Calculated properties

## bare Ru(0001), (1-ethyl-1,4-cyclohexadiene)(ethylbenzene)ruthenium adsorbed on a full inhibitor layer of butanal (bound by butanal → C4H7O* + ½ H2; 3.8 per nm²), less one molecule per cell,, 1.57 nm² cell
transition-state theory on rev-vdW-DF2//r²SCAN+rVV10 results
remark: not checked against measurements; with estimated vibrations
Arrhenius activation energy of molecular desorption at 250 °C: 0.66 eV
log10 of the first-order rate constant for molecular desorption in s⁻¹ at 150 °C: 11.2
log10 of the first-order rate constant for molecular desorption in s⁻¹ at 250 °C: 12.7

## formation of Ti(CH3)* and CH4* from Ti(CH3)2* and H* on the Si-terminated (021) surface of C49-TiSi2 (lattice constants a < c < b)
harmonic transition-state theory on r²SCAN+rVV10//rev-vdW-DF2 results
remark: the same calculation in rev-vdW-DF2 missed its lab check on barriers; the barrier may be far too high, as the path may not begin at the reactant's lowest pose; the path may not begin at the reactant's pose
log10 kb (s⁻¹ per site, unit coverages) at 300 °C: 1.3

## trigonal tellurium (#152), phosphorus on a lattice site (P_{Te}), growth conditions chosen to minimise the dopant's formation energy, chemical potentials of 0 eV (P) and 0 eV (Te) referenced to the elements
r²SCAN+rVV10 with HSE06 band edges results
remark: an unsure finite-size correction; not checked against measurements
E_form at the VBM (q = -1): 1.09 eV
formation energy with the Fermi level at midgap: 0.79 eV

## bare MgO(100), reaction Mg* + 2 HCl(g) + NH3(g) → Mg vacancy holding 2 H + MgCl2(NH3)(g) at a top Mg atom (originally bonded to 5 O), 1.41 nm² cell
HSE06-D3(BJ)//r²SCAN+rVV10 results
remark: not checked against measurements
overall reaction energy per atom removed: -0.01 eV

## the gas-phase reaction WCl3(NMe2)3 → WCl3(NMe2)2 + NMe2
CCSD(T)//PBE0-D3(BJ) results
remark: not checked against measurements
bond-breaking enthalpy at 298 K: 226.3 kJ mol⁻¹

## a-In–Ga–Zn–O with cation ratio In:Ga:Zn = 3:1:2, O atom (bonded to 3 In and 1 Zn at 1.98 to 2.23 Å), sample 1, generated by quenching, no defect introduced
r2SCAN meta-GGA results
remark: such values missed their lab check; a learned potential made the glass
¹⁷O NMR quadrupolar coupling parameter C_Q: 2.22 MHz
electric field gradient asymmetry parameter: 0.50

## complexation equilibrium Au(H2O)2⁺ + NH2OH = Au(NH2OH)(H2O)⁺ + H2O in aqueous medium, ligand, in any protonation state: hydroxylamine
ωB97M-V/SMD//B3LYP-D4 with 12 explicit outer waters results
remark: this method missed its lab check; the method's mean absolute error on like measurements is 1.8 log units
common logarithm of the equilibrium binding constant at 25 °C: 9.3
ΔG°_rxn(25 °C): -52.9 kJ mol⁻¹

## bare (0001) surface of α-Al2O3, C atom (bonded to H and 2 C, and to Al of the surface) of intact adsorbed thiophene, areal coverage of 0.73 per square nanometer
r²SCAN on r²SCAN+rVV10 geometries results
ground-state Bader charge of C: -0.20 e
net Bader charge of the core-ionized carbon atom, core-hole charge included: -1.36 e
extra electrons in the adsorbate's Bader volumes with the core hole relative to the ground state (overestimate of charge transfer): 0.11

## gas-phase reaction SiI3OCH3 → SiHI3 + HCHO
ωB97M-V//PBE0-D3(BJ) results
remark: not checked against measurements
reaction enthalpy ΔrH at T = 298 K: 194.3 kJ mol⁻¹

## wurtzite-type CoO(0001) surface with a bridging OH coverage of 5.7 nm⁻² (model of the native oxide of Co), reaction O-H* + Hf(OiPr)4 → O-Hf(OiPr)3* + iPrOH (Hf(OiPr)4 = tetraisopropoxohafnium), simulation cell cross-section 1.40 nm²
r²SCAN+rVV10 results
remark: not checked against measurements
final-state energy with products adsorbed, relative to reactants at infinite separation: -2.66 eV
energy of the separated products relative to the separated reactants: -2.07 eV
desorption energy of the gaseous by-product: 0.59 eV

## adsorbed OH on a fluorinated monoclinic ZrO2 (-111) surface carrying 18.0 F atoms per nm², not dissociated, surface concentration 0.75E14 cm-2
r²SCAN+rVV10 results
remark: the surface is metastable, as it has a lower form
deformation energy of the surface: 0.35 eV
adsorbate contribution to the deformation energy: 0.01 eV
interaction energy of adsorbate and substrate frozen in their adsorbed geometries: -1.19 eV
adsorption energy contribution from nonlocal vdW correlation: -0.15 eV
zero-point vibrational energy difference upon adsorption: 0.10 eV
highest harmonic vibrational frequency of the adsorbate: 3380 cm⁻¹

## (-111)-oriented monoclinic HfO2 after surface hydroxylation (2.3 × 10¹⁴ terminal and 2.3 × 10¹⁴ bridging OH groups/cm²), N atom (in C9H17HfN2O3; bonded to 2 C and Hf, and to Hf of the surface; one of 2 alike) of the adsorbed product of the step O-Hf(C5H5)(NMe2)2* + O3 → O-Hf(NMe2)2(C5H5O3)* (earlier: HfCp(NMe2)3 binds at O-H and loses NMe2 as HNMe2), areal coverage of 0.76 per square nanometer
r²SCAN+rVV10 results
remark: the product may have lower forms
smallest bond length d(N–C): 1.47 Å
N-C bond length (max): 1.48 Å
r(N-Hf): 2.20 Å
adsorbate–surface N–Hf bond length: 2.36 Å
z coordinate relative to the highest non-hydrogen atom of the slab without adsorbate: 0.6 Å

## H2* decomposition into 2 H* over H-covered, Si-terminated tetragonal MoSi2(112) (9.7 H/nm² before reaction), cell cross-section 1.24 nm^2
harmonic transition-state theory on r²SCAN+rVV10//rev-vdW-DF2 results
remark: the same calculation in rev-vdW-DF2 missed its lab check on clean surfaces' barriers; the surface itself rearranges; the barrier may be too high, as the path starts above the reactants' lowest state; the layer rearranges into a higher form than its reference, and a lower one may exist; DFT didn't follow the whole path
log10 kb (s⁻¹ per site, unit coverages) at 300 °C: 0.8

## surface reaction Rh(acac)3(ads) → Rh(acac)2(ads) + acac(ads) on Rh(111) at an initial H coverage of 7.6 nm⁻², 1.57 nm² cell, acac: acetylacetonate
harmonic transition-state theory on r²SCAN+rVV10//rev-vdW-DF2 results
remark: the same calculation in rev-vdW-DF2 missed its lab check on clean surfaces' barriers; the energy of spin polarization is rev-vdW-DF2's; any barrier to entering the layer is left out; no saddle, and the path may rise further; the slab's lower magnetic state isn't used; may be too fast, as any rise to the separated fragments isn't counted
log10(reaction probability per collision from the gas) at 300 °C, site blocking by the layer ignored: 0.0

## the aqueous cleavage of the Si-N bond of Si(NHSiH3)3-NH2 (a cluster model of silicon nitride) by F⁻ with NH4⁺, 3 further explicit waters, etchant at 1 mol/L, its parts already together, an alternative to the lowest path found, associative path
PBE0-D3(BJ)/SMD//B3LYP-D4 results
remark: this method missed its lab check; ωB97M-V's Si-N barriers are far below those from measured etch rates
largest free energy barrier at 25 °C measured from the reactants or any preceding minimum: 54.3 kJ mol⁻¹

## a-Ta2O5 with an OH site density of 4.7 sites/nm², reaction O-H* + Ru(EtCp)2 → O-Ru(EtCp)* + EtCpH (Ru(EtCp)2 = bis(ethylcyclopentadienyl)ruthenium) at a full inhibitor layer of (dimethylamino)trimethylsilane (bound by SiMe3(NMe2) + H* → SiC3H9* + C2H7N; 3.9 per nm²), simulation cell cross-section 1.27 nm²
optB88-vdW//r²SCAN+rVV10 results
remark: not checked against measurements; crowded by its periodic images; from a constrained structure, not a true saddle; one patch of a glass that a learned potential made; the slab has a lower form
activation barrier from the adsorbed state: 6.84 eV

## amorphous Si3N4 with 4.3×10¹⁴ cm⁻² NH2 and 4.3×10¹⁴ cm⁻² NH, reaction Ru(tmm)(CO)3 → Ru(tmm)(CO)2* + CO (Ru(tmm)(CO)3 = tricarbonyl(trimethylenemethane)ruthenium) at a full inhibitor layer of acetylacetone (enol) (bound by Hacac + NH2* → C5H7O2* + NH3; 3.4 per nm²), supercell area 1.16 nm², p_gas = 10 Pa
transition-state theory on optB88-vdW//r²SCAN+rVV10 results
remark: not checked against measurements; from a constrained structure, not a true saddle; its edge-sharing tetrahedra may be unusually reactive; one patch of a glass that a learned potential made; the final products' energy is unknown; the slab has a lower form; with estimated vibrations
log10 of net reaction events per site per second at 150 °C, disregarding competing reactions: -69.4
log10 of net reaction events per site per second at 250 °C, disregarding competing reactions: -56.2
log10 of net reaction events per site per second at 350 °C, disregarding competing reactions: -47.2

## indium gallium zinc oxide (#160), substitutional calcium on the zinc site (Ca_{Zn}), ordered approximant, 1×10²⁶ neutral defects/m³
PBEsol (partly with r²SCAN force constants) + T-matrix and Boltzmann transport results
remark: the same calculation in r2SCAN missed its lab check; the real, disordered material conducts heat much less well
avg. phonon-defect scattering rate (ΔIFC only, f = 0.5 THz): 0.026 ns⁻¹
avg. phonon-defect scattering rate (ΔIFC only, f = 1 THz): 0.37 ns⁻¹
avg. phonon-defect scattering rate (ΔIFC only, f = 1.5 THz): 3.1 ns⁻¹
avg. phonon-defect scattering rate (ΔIFC only, f = 2 THz): 9.1 ns⁻¹
avg. phonon-defect scattering rate (ΔIFC only, f = 3 THz): 48 ns⁻¹
avg. phonon-defect scattering rate (ΔIFC only, f = 4 THz): 16 ns⁻¹

## CHF3 adsorbate on the clean (111) surface of copper, not dissociated, surface concentration 1.14E14 cm-2
vdW-DF2 results
remark: the same calculation in r2SCAN+rVV10 missed its lab check
E_slab+ads − E_slab − E_ads,free: -0.17 eV

## gas-phase reaction AlMe2(Me-amd) → AlMe(Me-amd) + Me, Me-amd: N,N'-dimethylacetamidinato
r²SCAN-D4//PBE0-D3(BJ) results
remark: not checked against measurements
bond-breaking enthalpy at 298 K: 328.5 kJ mol⁻¹

## gaseous SnH3(OSiMe3)⁺, doublet, cation of: trihydrido(trimethylsiloxo)tin
ωB97X-D3(BJ) results
distance from central Sn to ligand H: 1.689 Å
Sn–O distance: 2.026 Å
min ∠H-Sn-H: 115 deg
largest H–Sn–H bond angle: 117 deg
smallest angle subtended at tin by its hydrogen and oxygen neighbours: 101 deg
maximum bond angle θ(H-Sn-O): 102 deg

## cleavage of fluorine from surface-bound SiFI, with SiI and F both staying adsorbed, on NbSi2(10-12) terminated by silicon
r²SCAN+rVV10//rev-vdW-DF2 results
remark: the same calculation in rev-vdW-DF2 missed its lab check; the surface itself rearranges
activation energy from the adsorbed reactant: 0.51 eV

## vanadium monocarbide (#225), one H atom captured by the C monovacancy, hydrogen absorbed from gaseous H2 at a site bordered by 6 V, counting the cost of creating the vacancy by moving one C to its elemental phase
RPBE on rescaled r²SCAN geometries results
remark: not checked against measurements; run without spin, though r2SCAN would give the crystal moments
heat of solution without zero-point correction: -0.66 eV
ΔE_sol (with r2SCAN ZPE correction): -0.66 eV

## gas-phase reaction Ge(NCO)4 → Ge(NCO)3 + NCO
a collision-limit estimate on PBE0-D3(BJ) results
remark: not checked against measurements
log10(k∞,max/s⁻¹) at 200 °C: -23.5
log10(k∞,max/s⁻¹) at 300 °C: -15.9
log10(k∞,max/s⁻¹) at 400 °C: -10.6